Simulation summary

r2SCAN+rVV10 predicts that SrBa5Te6 (No. 12) has a constant-volume specific heat capacity at 298 K of 0.192 J/g·K. r2SCAN+U gives cobalt metastannate (No. 161) (T/K = 300) a lattice contribution to the thermal conductivity along a within one grain of size 100 nm of 7.3 W m-1 K-1, a κ_L along b in a single 100 nm grain of 7.3 W m-1 K-1 and a phonon thermal conductivity in the c direction inside one 100 nm grain of 7.6 W m-1 K-1.